Calculated properties

At the MS1 level, tetragonal ordered LaW2Si0.5Ge1.5C in #107 shows a density of states within about 0.4 eV of the Fermi energy of 0.430 states/eV per atom and an energy of mixing ΔE_mix (reference states: LaW2Si2C and LaW2Ge2C, both in space group P4/mmm) of -0.341 meV/atom. At the r²SCAN+rVV10 level, Si2S3 in R-3m shows an atomic volume of 17.4 Å^3/atom. According to HSE03, Ta3Mo in Immm (on the lattice of Zr3Mo) has a theoretical energy gap of 0.00 eV. At the DFT (PBEsol) level, trigonal ordered ZnS0.25Se0.25Te0.5 in #156 shows an E_form of -0.52 eV per atom. According to DFT (r2SCAN), Ca3GeO in Imma (+1.5% biaxial strain in the (001) plane) (remark: without LO-TO splitting) has an ω_max(Γ) of 381 cm⁻¹. At the hybrid DFT (HSE06) level, trigonal S4Sn3Te2 in #164 shows a theoretical energy gap of 0.00 eV. At the hybrid DFT (HSE06) level, monoclinic Ge4O9Sr in #5 (on the lattice of CaGe4O9) shows a theoretical energy gap of 5.35 eV. At the GW (G₀W₀@PBE) level, LaAuSO2 in P21 (-1.2% biaxial strain in the (001) plane) shows a theoretical energy gap of 2.54 eV.